Calculated properties

[HSE06 + SOC] cubic ScN, n-type carriers: Seebeck coefficient α for a doping density of 1e+18/cm³ at 900 K = -530 μV/K, Seebeck coefficient α for a doping density of 1e+19/cm³ at 900 K = -400 μV/K, Seebeck coefficient α for a doping density of 1e+20/cm³ at 900 K = -211 μV/K, Seebeck coefficient α for a doping density of 1e+21/cm³ at 900 K = -70 μV/K
[r2SCAN] rhombohedral Al4C3: static k value = 15.9
[r2SCAN] CrCuSr2O3S (space group P4/nmm, no. 129), at a temperature of 300 K: median phonon mean free path for heat conduction = 7.1 nm, v_median of heat-carrying phonons = 2.5 km/s, κ-weighted median phonon relaxation time = 3.3 ps
[HSE06 + SOC] Cu2SiS3 (space group Imm2), electrons: maximum PF/τ at 300 K = 11 ×10¹⁰ W/(m K² s), maximum PF/τ at 600 K = 32 ×10¹⁰ W/(m K² s), maximum PF/τ at 900 K = 58 ×10¹⁰ W/(m K² s)
[r2SCAN+rVV10] PrBr3 (space group P63/m, no. 176), at a temperature of 600 K: phonon frequency below which 50% of the heat is carried for a grain size of 100 nm = 49 cm⁻¹, phonon frequency below which 90% of the heat is carried for a grain size of 100 nm = 124 cm⁻¹
[r2SCAN] Cu6GeNbS8 (space group P63mc, no. 186): r.m.s. amplitude of thermal vibration of S along the c-axis at T = 298 K = 0.094 Å, root mean square atomic displacement (S, ⊥ c, 298 K) = 0.098 Å
[r2SCAN+rVV10] SnSb4Te7 (space group P-3m1, no. 164), at a temperature of 300 K: ω at 50% κph accumulation = 35 cm⁻¹, ω at 90% κph accumulation = 109 cm⁻¹
[HSE06 + SOC] In3AsTeSe2 (space group Cm, no. 8), n-type carriers: Seebeck coefficient α for a doping density of 1e+18/cm³ at 900 K = -381 μV/K, Seebeck coefficient α for a doping density of 1e+19/cm³ at 900 K = -198 μV/K, Seebeck coefficient α for a doping density of 1e+20/cm³ at 900 K = -92 μV/K